First-principles data

compound; symmetry; system; functional; remark; result
interstitial H in amorphous In-Ga-Zn oxide (In:Ga:Zn = 1:1:2); -; 162-atom sample no. 6; HSE06 (relaxed in HSE06); "a learned potential made the glass; not checked against measurements; the RPA puts such levels lower in energy"; "conduction band minimum minus the (+1/-1) transition level from the lowest formation energy over sites in each charge state (only the hydride included for -1) -0.75 eV; thermodynamic (+1/-1) level measured downwards from the conduction band minimum, with the site optimized separately for each charge state -0.50 eV"
amorphous InGaZnO4 (cooled at 3 K/ps); -; "O atom (bonded to 2 Ga and 2 Zn; 3.76 Å from the defect) at an O vacancy (charge +2; the missing O was bonded to 2 In and 1 Ga; nearest metals In at 2.5 Å, In at 2.6 Å, Ga at 2.6 Å, Ga at 3.2 Å and Zn at 3.2 Å)"; LAK on r2SCAN geometries; "such values missed their lab check; a learned potential made the glass"; C_Q (e²qQ/h) of ¹⁷O 3.47 MHz
SiO2 (amorphous, 4.1 surface F per nm²); -; Cl atom (bonded to Si of the surface) of reacted BCl3 (split into BCl2 (on O) and Cl (on Si)), θ = 0.69 nm⁻²; r2SCAN+rVV10; "one small patch, and a learned potential made the glass; the surface is metastable, as it has a lower form; other products may be lower"; "chlorine–silicon bond distance to the surface 2.03 Å; height h above the top non-H atom of the adsorbate-free slab -1.7 Å"
Ru at the bcc-Mo Σ17 (530)[001] symmetric tilt grain boundary; -; X_Mo substitutional at the GB, distance to GB plane 2.6 Å, one X atom per 0.87 nm²; r2SCAN; this method missed its lab check; E_seg relative to a substitutional site in bulk Mo (negative if bound) -0.38 eV
bare Ru(0001); -; "reaction Ta(NMe2)5 → C10H29N5Ta* + H* (by C-H scission; Ta(NMe2)5 = pentakis(dimethylamido)tantalum) at a full inhibitor layer of acetic acid (bound by AcOH → C2H3O2* + ½ H2; 7.6 per nm²), less one molecule per cell,, 1.57 nm² cell, gas at 10 Pa"; transition-state theory on optB88-vdW//r2SCAN+rVV10; "not checked against measurements; a product has no bond to the surface, and might desorb; with estimated vibrations"; log10 of the reverse rate constant in s⁻¹ at 250 °C 1.5
reaction Rh(C2H4)2(Cp)* + O* → Rh(cyclo[CCHCHCHCH])(C2H4)2* + OH* on Rh(111) precovered with 10.2 O per nm²; -; cell cross-section 1.57 nm^2; rev-vdW-DF2; "this method missed its lab check on clean surfaces' barriers; it binds differently on the clean surface; the clean surface's cell may differ in width"; change in apparent activation energy relative to the clean surface, both measured from the gas phase 1.14 eV
hydroxylated monoclinic HfO2(-111), with 2.3 terminal OH and 2.3 bridging OH per nm²; -; "surface O atom (bonded to Hf, and to Hf of the adsorbate; level with the adsorbate-free surface's top heavy atom) beside the adsorbed product of the step (O)2Hf(C5H5)(NMe2)* + H2O → (O)2Hf(C5H5)(OH)* + HNMe2 (earlier: HfCp(NMe2)3 binds at O-H and loses NMe2 as HNMe2, then the grafted group loses NMe2 as HNMe2 to another O-H), coverage 0.76 per nm²"; HSE06 ΔSCF on r2SCAN+rVV10 geometries; "its lab check passed, but had no case like this; the product may have lower forms"; "O 1s BE (vs. E_vac of the adsorbate-free surface, one-point calibration to experiment) 534.40 eV; oxygen 1s core-electron binding energy shift (ΔCEBE) from the same level in the substrate -0.80 eV"
diamond cubic Si; Fd-3m, no. 227; O(i)-Pt(Si) pair, charge +1, Cs symmetry, atom: the defect's O, with 2 Si as neighbours; r2SCAN; -; "largest principal self-force constant with all other atoms frozen 60.2 eV/Å²; on-site force constant along the intermediate principal axis (all other atoms fixed) 1.63 eV/Å²; smallest eigenvalue of the on-site force-constant matrix with all other atoms held fixed 1.10 eV/Å²"
the reaction Al(CH3CH(CH2)CH3)3F* → Al(CH3CH(CH2)CH3)2F* + CH3CH(CH2)CH3* on Al-terminated RuAl(100); -; -; harmonic transition-state theory on rev-vdW-DF2; "this method missed its lab check on barriers; only an estimate, as no saddle converged"; "base-10 logarithm of the forward reaction rate constant in s⁻¹ at 200 °C 2.7; base-10 logarithm of the forward reaction rate constant in s⁻¹ at 300 °C 4.5; base-10 logarithm of the forward reaction rate constant in s⁻¹ at 400 °C 5.8; log10 of the reverse reaction rate per site in s⁻¹ at unit coverages and 300 °C 2.0"
the reaction acac* → CH3CCHC(CH3)O* + O* on Al/Ir-terminated IrAl(110); -; acac: acetylacetonate; r2SCAN+rVV10//rev-vdW-DF2; not checked against measurements; reaction energy with each species adsorbed separately -0.30 eV
amorphous In-Ga-Zn oxide (In:Ga:Zn = 3:1:2); -; "Zn atom (bonded to 5 O; 3.96 Å from the defect) at interstitial H (charge +1; as a hydroxyl; nearest metals In at 2.6 Å, In at 2.7 Å, In at 2.8 Å, Ga at 2.8 Å and In at 2.9 Å)"; LAK on r2SCAN geometries; "such values missed their lab check; a learned potential made the glass"; ⁶⁷Zn NMR quadrupolar coupling parameter C_Q 10.4 MHz
gas-phase reaction Rh(iPr-amd)(CO)2 → Rh(CO)2 + iPr-amd; -; iPr-amd: N,N'-diisopropylacetamidinato; ωB97M-V//PBE0-D3(BJ); "not checked against measurements; unsure, as CCSD(T) disagrees"; "bond dissociation enthalpy (BDE) at 298 K 384.4 kJ mol⁻¹; ΔG_r at 298 K and 1 bar 321 kJ mol⁻¹; ΔG_r at 500 K and 1 bar 275 kJ mol⁻¹; ΔG_r at 700 K and 1 bar 229 kJ mol⁻¹"